First-principles data

We ran HSE12s on the yttrium zirconium copper silicide YZrCu₄Si₄ (space group P4/mmm) and found that its density of states within about 0.4 eV of the Fermi level is 0.175 states/eV per atom.
When SrMg4 (space group I4/m) is calculated with HISS, the density of states within about 0.2 eV of the Fermi level is 0.386 states/eV per atom.
When a (110)-oriented intermetallic VWMoRu surface (space group F4̄3m) (8.7 Å thick film) is calculated with r2SCAN+SOC, the work function is 4.80 eV.
We ran PET-MAD-S 1.6 (machine-learned potential) on a neutral missing Cu atom in intermetallic CaZrCu₂ (space group P4/mmm) (32-atom host supercell, chemical potentials taken from the elemental phases) and found that its defect formation energy is 0.93 eV.
When intermetallic Hf₃NbAl₈ (space group R3m) is calculated with r2SCAN+SOC, the density of states within about 0.4 eV of the Fermi level is 0.391 states/eV per atom.
We ran DFT (r2SCAN) on a (010)-oriented Al₂GaCuIr₂Ti₃ surface (space group Amm2) (12.4 Å thick film) and found that its work function is 4.41 eV.
When a (100)-oriented intermetallic ScPd₇Ga₂ surface (space group I4/mmm) (4.0 Å thick film) is calculated with hybrid DFT (HSE06) (remark: doubtful: it includes the strain energy of another functional's geometry), the surface energy is 1.46 J/m².
When a sheet of WTaS₃Te (space group Cm) (number of layers: 2) is calculated with HSE06+D3(BJ) (remark: doubtful), the work function is 5.92 eV.
We ran PET-OMAD-S (machine-learned potential) on the (010) surface of Mg2ZrIr3 (space group Cmmm) (13.4 Å film) and found that its surface energy is 2.22 J/m².
When a (100)-oriented PbLi₂GeSe₄ surface (space group I4̄2m) (3.4 Å thick film) is calculated with optB86b-vdW, the electron affinity is 4.00 eV.
When Pt substituting for Cu (site 3 of 3) in PdCu6 (space group R-3m) (1 in 24) is calculated with rMS-RPBEl, the density of states within about 0.4 eV of the Fermi level is 0.325 states/eV per atom.
We ran WC on Y substituting for In in blue gold (In₂Au) (on 1 of 16 sublattice sites) (remark: doubtful: it includes the strain energy of another functional's geometry) and found that its substitution energy is -1.10 eV.
When a (101)-oriented Au₂SiTe₄ surface (space group I4̄2m) (5.2 Å thick film) is calculated with r2SCAN+SOC (remark: doubtful: it includes the strain energy of another functional's geometry), the surface energy is 0.21 J/m².
When intermetallic Ti₄AuIn₃ (space group P4/mmm) is calculated with DFT-LDA (remark: doubtful: it includes the strain energy of another functional's geometry), the energy of formation is -0.28 eV per atom.
When ordered Rb₀.₅K₀.₅Br₀.₅I₀.₅ (space group P4/mmm) is calculated with DFT (r2SCAN), the lattice constant a is 4.948 Å, the lattice constant c is 7.115 Å, the density is 3.159 g/cm³, the mean distance to the nearest neighbour is 3.499 Å and the shortest distance between two atoms is 3.499 Å.
When the (001) face of hafnium cobalt germanide HfCoGe (space group Pnma) (14.2 Å thick film) is calculated with DFT (PBEsol), the surface energy is 2.71 J/m².